Compound & Symmetry & Case & Method & Remark & Result \\
\hline
Ge & Fd-3m & in shear on (110) along [1-10], other stresses relaxed & RPBE & - & τ$_{true}$ at shear strain γ = 21% 5.28 GPa; τ$_{true}$ at shear strain γ = 24.5% 5.54 GPa; τ$_{true}$ at shear strain γ = 28% 5.62 GPa; τ$_{true}$ at shear strain γ = 31.5% 5.59 GPa; τ$_{true}$ at shear strain γ = 35% 5.46 GPa \\
Si & Fd-3m & under a constant hydrostatic pressure of 4 GPa, in shear on (111) along [11-2], other stresses relaxed, stress and strain counted from the hydrostatic state & r²SCAN & - & τ$_{true}$ at shear strain γ = 21% 7.88 GPa; τ$_{true}$ at shear strain γ = 24.5% 8.21 GPa; τ$_{true}$ at shear strain γ = 28% 8.52 GPa; τ$_{true}$ at shear strain γ = 31.5% 8.54 GPa; τ$_{true}$ at shear strain γ = 35% 8.53 GPa; τ$_{true}$ at shear strain γ = 38.5% 8.42 GPa \\
GaN (gallium nitride) & #186 & WZ, (10$\bar{1}$0)[0001] shear loading, other σ$_{ij}$ = 0 & RPBE & - & τ$_{true}$ at shear strain γ = 21% 17.2 GPa; τ$_{true}$ at shear strain γ = 24.5% 19.5 GPa; τ$_{true}$ at shear strain γ = 28% 21.5 GPa; τ$_{true}$ at shear strain γ = 31.5% 22.8 GPa; τ$_{true}$ at shear strain γ = 32.4% 22.8 GPa \\
GaAs (gallium arsenide) & #216 & under (111)[$\bar{1}$$\bar{1}$2] shear, all other stress components relaxed & r²SCAN & - & τ$_{true}$ at shear strain γ = 1.4% 0.56 GPa; τ$_{true}$ at shear strain γ = 3.5% 1.43 GPa; τ$_{true}$ at shear strain γ = 7% 2.98 GPa; τ$_{true}$ at shear strain γ = 10.5% 4.62 GPa; τ$_{true}$ at shear strain γ = 14% 6.26 GPa; τ$_{true}$ at shear strain γ = 17.5% 7.82 GPa \\
W & Im-3m & under a constant hydrostatic pressure of 4 GPa, in shear on (112) along [-1-11], other stresses relaxed, stress and strain counted from the hydrostatic state & PBEsol & - & τ$_{true}$ at shear strain γ = 19.2% 18.7 GPa; τ$_{true}$ at shear strain γ = 21% 18.0 GPa \\
AlN (aluminum nitride) & #186 & ordered substitutional alloy with Ga occupying 1/6 of the Al sites, wurtzite, charge-neutral Al$_{5}$GaN$_{6}$ supercell, space group P31m, (10$\bar{1}$0)[$\bar{1}$2$\bar{1}$0] shear, other stress components relaxed & r²SCAN & - & τ$_{true}$ at shear strain γ = 1.4% 1.86 GPa; τ$_{true}$ at shear strain γ = 3.5% 4.59 GPa; τ$_{true}$ at shear strain γ = 7% 8.91 GPa; τ$_{true}$ at shear strain γ = 10.5% 12.8 GPa; τ$_{true}$ at shear strain γ = 14% 16.0 GPa; τ$_{true}$ at shear strain γ = 17.5% 18.4 GPa \\
TaN (tantalum nitride) & #187 & WC-type phase, under pure shear stress on (10$\bar{1}$0) along [$\bar{1}$2$\bar{1}$0] & RPBE & - & τ$_{true}$ at shear strain γ = 21% 37.2 GPa; τ$_{true}$ at shear strain γ = 24.5% 39.6 GPa; τ$_{true}$ at shear strain γ = 28% 40.4 GPa; τ$_{true}$ at shear strain γ = 31.5% 39.4 GPa \\
Ru-Al compound RuAl & #221 & under (110)[001] shear, all other stress components relaxed & PBEsol & past the first instability in r2SCAN & τ$_{true}$ at shear strain γ = 21% 18.5 GPa; τ$_{true}$ at shear strain γ = 22.8% 18.6 GPa; τ$_{true}$ at shear strain γ = 24.5% 18.5 GPa; τ$_{true}$ at shear strain γ = 28% 18.0 GPa \\
NiSi & Pnma & MnP-type structure, axes b < a < c, in shear on (001) along [010], other stresses relaxed & PBEsol & not well converged with the k-mesh, so an early peak may not be real & τ$_{true}$ at shear strain γ = 12.2% 7.47 GPa; τ$_{true}$ at shear strain γ = 14% 7.35 GPa \\
InP & F-43m & in shear on (110) along [001], other stresses relaxed & RPBE & - & τ$_{true}$ at shear strain γ = 1.4% 0.56 GPa; τ$_{true}$ at shear strain γ = 3.5% 1.40 GPa; τ$_{true}$ at shear strain γ = 7% 2.80 GPa; τ$_{true}$ at shear strain γ = 10.5% 4.17 GPa; τ$_{true}$ at shear strain γ = 14% 5.53 GPa; τ$_{true}$ at shear strain γ = 17.5% 6.82 GPa \\
C & #227 & under (110)[001] shear, all other stress components relaxed & r²SCAN & - & τ$_{true}$ at shear strain γ = 19.2% 89.3 GPa; τ$_{true}$ at shear strain γ = 20.1% 87.8 GPa \\
Ru & #194 & (0001)[1$\bar{1}$00] shear at a constant hydrostatic pressure of 8 GPa, other stress components relaxed, stress and strain relative to the hydrostatic state & PBEsol & - & τ$_{true}$ at shear strain γ = 1.4% 3.08 GPa; τ$_{true}$ at shear strain γ = 3.5% 7.60 GPa; τ$_{true}$ at shear strain γ = 7% 14.4 GPa; τ$_{true}$ at shear strain γ = 10.5% 18.8 GPa; τ$_{true}$ at shear strain γ = 12.2% 19.9 GPa; τ$_{true}$ at shear strain γ = 14% 19.6 GPa \\